Computed values

* KHSe in R3m: optPBE-vdW mean atomic volume 26.2 Å^3/atom
* GeSi3 in P3m1, +2.4% biaxial strain parallel to (0001), zero out-of-plane strain: LAK calculated minimum direct band gap 0.969 eV
* rutile tin(IV) oxide in P42/mnm: LDA calculated E_gap 1.08 eV; vs experiment: band gap = 3.5 eV (rutile)
* Cu2Al5 in C2/m: PBEsol N(E) within ~0.2 eV of E_F 0.332 states/eV per atom
* GdMnCo4 in F-43m: PBEsol (remark: not the ground state; without LO-TO splitting) highest-frequency Γ mode without LO–TO splitting 327 cm^-1
* Ge4S3Te in C2/m: r2SCAN (remark: doubtful: the gap is so narrow that the bands may be inverted) direction-averaged hole mass m_h (harmonic mean) 0.042 m_0
* La2MgZnN in P4/mmm, at 1.5 GPa: r2SCAN softest optical mode frequency at q = 0 (negative if unstable) -48.72 cm^-1
* LiAgAl2Te4 in I-4: HSE06 calculated minimum direct band gap 2.748 eV
* KBaSeI in P4/mmm: rMS-RPBEl mean atomic volume 42.2 Å^3/atom
* Hf6NiGe2 in P-62m, uniaxial [0001] strain of +1%: PBEsol N(E) within ~0.2 eV of E_F 0.941 states/eV per atom, total energy per atom referenced to zero strain 0.694 meV/atom, σ (uniaxial, tension positive) 0.924 GPa
* PoGa2S4 in I4/m: r2SCAN+D3(BJ) ⟨ε_∞⟩ 6.592, n_∞ (orientational average) 2.568, linear birefringence (e-ray index minus o-ray index) -0.357
* SrCa2Se3 in P-3m1: PBEsol (remark: without LO-TO splitting) highest-frequency Γ mode without LO–TO splitting 250 cm^-1
* A15 elemental iron in Pm-3n, +2.4% biaxial strain parallel to (001), zero out-of-plane strain: mTASK N(E) within ~0.2 eV of E_F 0.667 states/eV per atom, spin polarization near the Fermi level -62.84 %, maximum site-projected spin moment 3.004 μ_B; vs experiment: unstrained Fe (fcc, Fm-3m): ordered moment = 0.7 μB (for Fe, metastable fcc phase)
* MoGeO2 in C2/m, -3% biaxial strain parallel to (010), zero out-of-plane strain: HSE06 softest optical mode frequency at q = 0 (negative if unstable) 70.95 cm^-1
* Al3BN2P2 in Pm: r2SCAN E_form -0.82 eV atom⁻¹
* ZnPt2In in Pmm2: HISS calculated E_gap 0.00 eV
* bcc elemental rhodium: PBEsol+DMFT largest persistent d-electron local moment in the paramagnet 0.297 μ_B, max. instantaneous d moment 1.337 μ_B, quasiparticle mass renormalization 1.419
* Ag2ScF5 in Immm: PBEsol softest optical mode frequency at q = 0 (negative if unstable) 50.54 cm^-1, ⟨ε_∞⟩ 3.145, n_∞ (orientational average) 1.773
* InAl2GaBAs5 in Cm, ε_biax = +2% in the (001) plane: HSE06 a-axis lattice constant 21.07 angstrom, b 3.998 angstrom, lattice parameter c 5.499 angstrom, density 4.648 g/cm^3, average distance from each atom to its closest neighbor 2.346 angstrom, distance from aluminum to the closest atom in its first coordination shell 2.438 angstrom
* V2MnIr2Ru in I4mm: WC magnetic moment 0.62 μB per atom
* EuIrGe2 in R-3m: PBEsol N(E) within ~0.2 eV of E_F 1.062 states/eV per atom, average v_F 2.343 10⁵ m/s, spin polarization near the Fermi level 56.32 %, maximum site-projected spin moment 6.620 μ_B, ν_VRH 0.343, longitudinal wave velocity of the polycrystalline aggregate 3.695 km s⁻¹
* CMo2 in P-3m1: MACE-MPA-0 (machine-learned potential) mean atomic volume 12.4 Å^3/atom
* Ni2CuAl in I4/mmm, -0.5% biaxial strain in the (001) plane: PET-OMat-S (machine-learned potential) (remark: without LO-TO splitting) highest-frequency Γ mode without LO–TO splitting 325 cm^-1
* HfSn3S6Se2 in C2/m: GW (G0W0@r2SCAN) calculated E_gap 1.28 eV